Task: estimate the rev-vdW-DF2//r²SCAN+rVV10 result for H₂S adsorbed at the bare (1̄11) face of monoclinic ZrO₂ (coverage 0.75 per nm², reacted: split into SH (on Zr) and H (on O), 1 S-H bond opened) (remark: not checked against measurements; other products may be lower).
Answer: adsorption energy with surface reaction, referenced to the gas-phase molecule (exothermic negative) -1.28 eV

Q: What does scalar-relativistic r²SCAN give for an isolated pair of neutral O and Mo atoms (lowest electronic state found)?
A: The ΔE from the lowest to the next-lowest electronic configuration found at R = 0.15 Å is 0.09 eV, the ΔE from the lowest to the next-lowest electronic configuration found at R = 0.7 Å is 0.70 eV, the ΔE from the lowest to the next-lowest electronic configuration found at R = 0.8 Å is 0.17 eV, the ΔE from the lowest to the next-lowest electronic configuration found at R = 0.9 Å is 0.71 eV, the ΔE from the lowest to the next-lowest electronic configuration found at R = 1.1 Å is 0.86 eV and the ΔE from the lowest to the next-lowest electronic configuration found at R = 1.2 Å is 0.54 eV.

Task: estimate the HSE06 result for V_O near the interface of SiO₂ on Si₀.₇₅Ge₀.₂₅(001), Si₀.₇₅Ge₀.₂₅ lattice-matched in plane to Si (site in the amorphous SiO₂ film, 2.1 Å off interface 2, CN = 2 (Si)) (remark: one site in one model).
Answer: net spin moment of the cell at charge +2 0.00 μB and minimum Si–Si distance across the vacancy (q = +2) 5.74 Å

Q: What does rev-vdW-DF2 give for the elementary step *HCl → *Cl + *H on the Al/Ni-terminated (110) surface of NiAl (remark: not checked against measurements)?
A: The reaction energy with each species adsorbed separately is -1.12 eV.

Q: What does rev-vdW-DF2//r²SCAN+rVV10 give for the reaction WF6 → WF5* + F* at a full inhibitor layer of bis(dimethylamino)dimethylsilane (bound by SiMe2(NMe2)2 + H* → SiC4H12N* + C2H7N; 2.1 per nm²) on amorphous SiO₂ with 4.1×10¹⁴ OH/cm² (simulation cell cross-section 1.45 nm²) (remark: not checked against measurements; an unconfirmed saddle; one patch of a glass that a learned potential made; the slab has a lower form)?
A: The transition-state energy relative to the separated reactants is 1.37 eV, the activation barrier relative to the adsorbed state is 1.73 eV and the TS energy on the inhibited surface relative to that on the uninhibited surface, each at its best site is 0.83 eV.

Task: estimate the HSE06 result for a germanium dangling bond back-bonded to three germanium atoms near the interface of Al₂O₃ with Ge(001) (0.6 Å into the Ge from interface 2, the lower (001) face of Ge against Al2O3, total charge +1, reaction: Ge-H + H on an anion → bare Ge + H2) (remark: one path at one site in one model; a doubtful saddle; no saddle lies above both ends; the path dips below its start; the reactants have a lower arrangement; not checked against measurements).
Answer: forward energy barrier 2.11 eV

Task: estimate the PBEsol on r²SCAN geometries result for a substitutional In impurity at the Si site in tetragonal WSi₂ (tungsten disilicide) (space group I4/mmm) (remark: not checked against measurements; may not be converged with the cell's size).
Answer: E_sol(In), μ_In = E_bulk(In), μ_Si = E_bulk(Si) 2.44 eV

Q: What does DD-r²SCAN give for a nitrogen–silicon divacancy in β-silicon nitride (at the N site with 3 Si neighbors (average distance 1.73 Å), spin moment 1 μB in the -2 charge state and 0 μB in the -3 charge state) (remark: one charge is never the lowest (negative U))?
A: The trap level Et − Ev (2−/3−) is 3.03 eV and the trap depth Ec − Et (2−/3−) is 3.92 eV.

Task: estimate the HSE06+rVV10 on r²SCAN+rVV10 geometries result for one Ti atom on free-standing monolayer h-BN with a six-atom hole (one ring) whose 6 rim atoms each carry one H (remark: the same calculation in r2SCAN+rVV10 missed its lab check).
Answer: binding energy at the most stable site, relative to the free atom (positive = bound) 0.73 eV and ΔE_min (ref. adatom on pristine sheet) -0.04 eV

Q: What does transition-state theory on optB88-vdW//r²SCAN+rVV10 give for the reaction Hf(NO3)4 → HfN4O12* (with its ring open) at a full inhibitor layer of aniline (bound by aniline → C6H6N* + ½ H2; 2.0 per nm²), less one molecule per cell, on bare W(110) (1.48 nm² cell, gas at 10 Pa) (remark: not checked against measurements; an upper limit; other bonds change too; the adsorbed precursor is ionized, so this holds only at about one per cell; with estimated vibrations)?
A: The log10 of the site-normalised net rate (s⁻¹) at 150 °C, parallel reactions not considered is 4.1, the log10 of the site-normalised net rate (s⁻¹) at 250 °C, parallel reactions not considered is 4.0 and the log10 of the site-normalised net rate (s⁻¹) at 350 °C, parallel reactions not considered is 4.0.

Q: What does scalar-relativistic Hartree-Fock give for the F + Ti system (two neutral atoms in free space) (lowest state found, head-on (180° c.m. scattering), c.m. energies) (remark: not checked against measurements)?
A: The r_min at 1 eV is 1.385 Å, the r_min at 3 eV is 1.326 Å, the r_min at 10 eV is 1.194 Å, the r_min at 30 eV is 1.003 Å, the r_min at 100 eV is 0.761 Å and the r_min at 300 eV is 0.572 Å.

Task: estimate the r²SCAN + Boltzmann transport with a constant mean free path result for orthorhombic Ge1 Lu1 Ru1 (space group Pnma) (crystal structure from r2SCAN, cell edges b, a, c in order of increasing length) (remark: this method missed its lab check; so anisotropic that a polycrystal's value can lie far from the mean).
Answer: ordinary RH (B ∥ a, B → 0, 295 K) 3.87 ×10⁻¹⁰ m³/C, ordinary low-field Hall coefficient RH for B ∥ b at 295 K (negative for electrons) 5.97 ×10⁻¹⁰ m³/C, initial slope dρ_H/dB of the ordinary Hall resistivity at 295 K for B ∥ c (negative if electron-like) 4.71 ×10⁻¹⁰ m³/C and orientationally averaged weak-field ordinary Hall coefficient at 295 K 4.85 ×10⁻¹⁰ m³/C

Task: estimate the transition-state theory on rev-vdW-DF2//r²SCAN+rVV10 result for the reaction F* + HfCl4 → Cl* + HfFCl3 on TiN(111), with a full layer of F in the places of the next N (0.93 nm² cell, gas at 10 Pa) (remark: this method missed its lab check on sticking probabilities).
Answer: log10 of the site-normalised net rate (s⁻¹) at 150 °C, parallel reactions not considered -11.1, log10 of the site-normalised net rate (s⁻¹) at 250 °C, parallel reactions not considered -9.1, log10 of the site-normalised net rate (s⁻¹) at 350 °C, parallel reactions not considered -7.7 and log10 of the site-normalised net rate (s⁻¹) at 450 °C, parallel reactions not considered -6.7

Q: What does LC-ωPBE-D3(BJ)/SMD//B3LYP-D4 give for H₃O⁺-assisted cleavage of the Zr–N bond in Zr(OH)₃-NHZr(OH)₃ (a model cluster for the oxidized zirconium nitride surface) by HF in water (via initial addition of the incoming ligand to the metal, 1 M etchant as a preformed complex, 3 added explicit waters) (remark: this method missed its lab check; includes the metal's uptake of water; the metal may hold too few waters; forms with a further bridge, which can be much lower, were left out)?
A: The ΔG(separated reactants → reactant complex) at 25 °C is -181.4 kJ mol⁻¹, the first transition-state free energy referenced to the reactants at infinite separation (zirconium–fluorine bond formation, 25 °C) is -166.1 kJ mol⁻¹, the ΔG(separated reactants → intermediate) at 25 °C, with the bond still intact and a new ligand other than water on the metal is -223.6 kJ mol⁻¹ and the ΔG of the product complex vs. separated reactants (25 °C) is -286.5 kJ mol⁻¹.

Task: estimate the rev-vdW-DF2 on r²SCAN+rVV10 geometries result for the reaction Si-C + H2O → Si-OH + H-C of one molecule with one Si-C bond in a-SiCN:H with 39 at.% H (modeled as Si₃₆N₂₂C₂₈H₅₄) (arithmetic mean across 3 typical bonds) (remark: the same calculation in r2SCAN+rVV10 missed its lab check on reaction energies; the glass is a bond-switching model).
Answer: reaction energy ΔE referenced to the isolated molecule and the bare glass, negative if favorable 0.63 eV

Q: What does PBEsol on HSE06 geometries give for a substitutional F impurity at the O site next to the F interstitial in monoclinic InGaZnO₄ (IGZO) (space group P2/m) (Ga and Zn ordered in rows, charge +1, spin 1/2, on the O site with 2 Ga and 2 Zn at a mean 1.99 Å, about C1 symmetry, nucleus: Ga with 4 O at 1.81 to 1.86 Å, 1.81 Å from the atom with the most spin) (remark: the isotropic part lacks core polarization)?
A: The gallium-69 contact hyperfine constant is -48.4 MHz and the anisotropic part (A∥ − a_iso)/2 of the ⁶⁹Ga hyperfine interaction is 0.39 MHz.

Task: estimate the ωB97M-V//ωB97X-D3(BJ) result for the reaction Pt(CO)₂(NH₃)(g) + e⁻ → Pt(CO)(NH₃)⁺(g) + CO(g) + 2e⁻ (remark: not checked against measurements).
Answer: thermochemical threshold Eth(0 K) 8.16 eV

Q: What does r²SCAN give for the Σ99 (771)[1-10] symmetric tilt grain boundary in diamond-cubic C (remark: a lower structure may exist)?
A: The minimum C-C distance is 1.45 Å.

Q: What does HISS give for a substitutional Ni impurity at the Si site in β-silicon carbide (net magnetization 1 μB (q = +1), 2 μB (q = 0)) (remark: such values missed their lab check)?
A: The relaxation energy in charge state +1, from the equilibrium geometry of charge state 0 is 0.29 eV, the electron–phonon coupling strength (Huang–Rhys factor) in charge state +1, from the geometry of charge state 0 is 4.9, the effective phonon frequency ħΩ for charge state +1 in the +1/0 configuration coordinate diagram is 50 meV, the relaxation energy in charge state 0, from the equilibrium geometry of charge state +1 is 0.33 eV, the electron–phonon coupling strength (Huang–Rhys factor) in charge state 0, from the geometry of charge state +1 is 5.1 and the effective phonon frequency ħΩ for charge state 0 in the +1/0 configuration coordinate diagram is 55 meV.

Q: What does harmonic transition-state theory on r²SCAN+rVV10//rev-vdW-DF2 give for Al(CH₃)₃* + Ti(CH₃)Cl₃* -> Al(CH₃)₃Cl* + Ti(CH₃)Cl₂* on γ-TiAl(110) with Al termination (remark: the same calculation in rev-vdW-DF2 missed its lab check on barriers; the energy of spin polarization is rev-vdW-DF2's; close to its periodic image, so may depend on the cell's size; only an estimate, as no saddle converged; the slab's lower magnetic state isn't used; further bonds break past the saddle)?
A: The log10(k_rev/s⁻¹) at 300 °C, per site at unit coverages is 7.0.

Task: estimate the r²SCAN result for w-AlN with 25% Y on the cation sublattice, ordered as complete columns parallel to c (Al₃₆Y₁₂N₄₈ cell relaxed to zero stress, spatially uniform P reversal passing through the layered hexagonal configuration) (remark: the same calculation in r2SCAN+rVV10 missed its lab check; real films switch at far lower fields).
Answer: forward-switching intrinsic Ec, from the steepest gradient of the energy–polarization path 33.5 MV/cm and ideal coercive field from the steepest point of the switching energy profile, backward 33.5 MV/cm

Q: What does r²SCAN give for an O atom (bonded to 1 In and 3 Ga; to 3 Ga without the defect; 3.74 Å from the defect) at an O vacancy (charge 0; the missing O was bonded to 1 In and 2 Ga; nearest metals Ga at 1.4 Å, Ga at 2.0 Å, In at 2.1 Å, Ga at 3.4 Å and Ga at 3.4 Å) in amorphous In-Ga oxide (In:Ga = 1:2) (remark: such values missed their lab check; a learned potential made the glass)?
A: The ¹⁷O C_Q is 2.43 MHz and the EFG tensor asymmetry is 0.83.

Q: What does r²SCAN give for a substitutional As impurity at the Zn site in zincite (zinc oxide) (minimum-energy configuration at every charge state) (remark: not checked against measurements)?
A: The relaxation volume of the defect with charge +3, electron chemical potential at the VBM is 15.8 Å3, the defect relaxation volume in charge state +3 at EF = E_CBM is 20.7 Å3, the dE_f/dε_∥ ((001) biaxial strain, tension positive, charge state +3, EF = E_VBM) is -190 meV/% and the dE^f/dε under [100] uniaxial tension, charge state +3, EF = EV is -50 meV/%.

Task: estimate the RPBE//rev-vdW-DF2 result for the reaction H2* + Cl* → HCl* + H* on Al-terminated θ-CuAl2(001) precovered with 9.6 Cl per nm² (cell cross-section 1.46 nm^2) (remark: the surface itself rearranges; an adsorbed state may be short-lived; the layer has a lower arrangement that the search missed; the barrier may be too high, as the path starts above the reactants' lowest state; may include a further rebuilding of the surface).
Answer: E_act vs. separately adsorbed reactants 1.74 eV